Calculated properties

[DFT (r2SCAN)] (20-1) NbAs2 surface [C2/m], As-terminated, with As and Nb beneath: surface energy = 1.1 J/m²
[DFT (r2SCAN)] (20-1) Ba2Ni5Ge4 surface [C2/m], Ni-terminated, with Ba beneath: surface energy = 1.0 J/m²
[DFT (r2SCAN)] (10-14) Ba4Nb2O9 surface [P6_3/m], terminated by 3 O, with NbO2 beneath: surface energy = 0.7 J/m²
[DFT (r2SCAN)] (0001) Li3Ga2 surface [R-3m], terminated by a half layer of Li, with Li and Ga beneath: surface energy = 0.7 J/m²
[DFT (r2SCAN)] (01-12) MnCo2Al4 surface [R-3m], terminated by a half layer of Mn, with Al beneath: surface energy = 2.0 J/m²
[DFT (r2SCAN)] (001) Sr3SiO5 surface [P4/ncc], terminated by a half layer of Sr, with O beneath: surface energy = 1.5 J/m²
[DFT (r2SCAN)] (112) SrAg2Si2 surface [I4/mmm], Si-terminated, with SrAg2 beneath: surface energy = 0.9 J/m²
[r2SCAN+rVV10] (110) Cs2YbCl4 surface [I4/mmm], terminated by a half layer of Cl, with Cs2YbCl2 beneath: surface energy = 0.4 J/m²
[DFT (r2SCAN)] (101) orthorhombic NiGe surface, Ge-terminated, with Ge and 2 Ni beneath: surface energy = 1.5 J/m²
[DFT (r2SCAN)] (100) VH2 surface [I4/mmm], VH2-terminated, with VH2 beneath: surface energy = 1.8 J/m²
[r2SCAN+rVV10] (100) BaGa2As2 surface [P2_1/c], Ba-terminated, with As beneath: surface energy = 0.7 J/m²
[r2SCAN+rVV10] (100) TlBi2Cl7 surface [P-1], Cl-terminated, with Tl (out of TlCl) and Cl beneath: surface energy = 0.2 J/m²
[r2SCAN+rVV10] (010) SnP2O3Cl8 surface [P-1], Cl-terminated, with Cl, Cl and Cl beneath: surface energy = 0.1 J/m²
[DFT (r2SCAN)] (110) TiAu2Zn surface [Fm-3m], TiAu2Zn-terminated, with TiAu2Zn beneath: surface energy = 1.4 J/m²
[DFT (r2SCAN)] ErNiGa [Pnma], (101) surface, ending in Er over ErNi: surface energy = 1.2 J/m²
[DFT (r2SCAN)] (010) CrSnO4 surface [P2_1/c], O-terminated, with O and CrSn beneath: surface energy = 1.2 J/m²
[r2SCAN+rVV10] (110) ordered Sn0.75Ge0.25Te surface [P4/mmm], Sn3GeTe4-terminated, with Sn3GeTe4 beneath: surface energy = 0.3 J/m²
[DFT (r2SCAN)] Ca2BiO2(AsO4) [Cmc2_1], (010) facet, terminated by 2 O, with OAs beneath: surface energy = 0.6 J/m²
[r2SCAN+rVV10] C10H4O4Pb [P-1], (100) surface, ending in PbO (out of PbCO3) over half a plane of H, C, O, CO2 (out of PbCO3) and 2 C: surface energy = 0.2 J/m²
[DFT (r2SCAN)] (110) Ti4N3 surface [Cmmm], terminated by a half layer of N, with 2 Ti beneath: surface energy = 2.8 J/m²
[DFT (r2SCAN)] (001) RhAu2Zn3 surface [P4/mmm], terminated by a half layer of Zn, with Au, Zn and Rh beneath: surface energy = 1.1 J/m²
[r2SCAN+rVV10] (001) La2OSe2 surface [Pnma], Se-terminated, with La, La, O, Se and Se beneath: surface energy = 0.8 J/m²
[DFT (r2SCAN)] (100) ordered Ga0.875Al0.125As surface [F-43m], terminated by a half layer of Ga, with 4 As beneath: surface energy = 1.0 J/m²
[DFT (r2SCAN)] CaGaO(BO3) [Ccc2], (010) facet, O-terminated, with Ca beneath: surface energy = 0.4 J/m²
[DFT (r2SCAN)] (100) ScCo2 surface [Fd-3m], terminated by a half layer of Co, with Sc beneath: surface energy = 2.1 J/m²
[r2SCAN+rVV10] Cs3SmP2S8 [P21/c], (001) surface, ending in Cs over S: surface energy = 0.2 J/m²
[DFT (r2SCAN)] (010) ordered Mg0.5Zn0.5S surface [Pna2_1], MgZnS2-terminated, with MgZnS2, pattern: 2 of 2 that end so beneath: surface energy = 0.6 J/m²
[DFT (r2SCAN)] (001) Mg2OSe surface [Pmmn], MgSe-terminated, with O beneath: surface energy = 0.5 J/m²
[r2SCAN+U] (100) CrSnGeO6 surface [P4_2nm], terminated by 2 O, with O beneath: surface energy = 1.2 J/m²
[DFT (r2SCAN)] Nb3Te [Pm-3n], (111) surface, ending in half a plane of Nb over Te: surface energy = 1.9 J/m²
[DFT (r2SCAN)] (0001) LaZnAsO surface [R-3m], Zn-terminated, with As beneath: surface energy = 0.5 J/m²
[DFT (r2SCAN)] (10-10) TaCr2 surface [P6_3/mmc], Ta2Cr-terminated, with 2 Cr beneath: surface energy = 3.5 J/m²